DFT results

Pt2Co2SiGe [P3m1] by SCAN -> magnetic moment per atom 0.37 Bohr magnetons per atom
KCrS2 [R-3m], -3.6% biaxial strain in the (0001) plane, other dimensions held by r²SCAN -> magnetic moment per atom 0.75 Bohr magnetons per atom
molybdenum iron germanide (Mo3Fe3Ge2) [Pmmm], ε_[100] = -1.5%, uniaxial by PBE -> magnetic moment per atom 0.74 Bohr magnetons per atom
V3NO7 [R3m] by PBE+U -> magnetic moment per atom 0.55 Bohr magnetons per atom
V2O2Se [I4_1md], pressurized to 3 GPa by LDA -> magnetic moment per atom 0.28 Bohr magnetons per atom
lithium manganese niobium oxide (Li2MnNbO4) [Imma], -0.75% equibiaxial strain in (010) by PBE -> magnetic moment per atom 0.59 Bohr magnetons per atom
H12CuGeN2O6 [P-1] by r²SCAN -> magnetic moment per atom 0.05 Bohr magnetons per atom
platinum iron ruthenium oxide (PtFeRu2O6) [Cmmm] by r²SCAN -> magnetic moment per atom 0.00 Bohr magnetons per atom